Computed values

RbNaPtAs2 in Pbcm by r2SCAN -> net magnetic moment μ 0.0 Bohr magnetons per atom
cubic Ir$_2$HgO$_4$ in Fd-3m by r2SCAN -> net magnetic moment μ 0.0 Bohr magnetons per atom
tetragonal Ti$_2$PbBaO$_6$ in I4mm by PBE -> net magnetic moment μ 0.0 Bohr magnetons per atom
tetragonal NiCsF$_4$ in P4/n by r2SCAN+U (remark: the magnetic order is undecided) -> net magnetic moment μ 0.2 Bohr magnetons per atom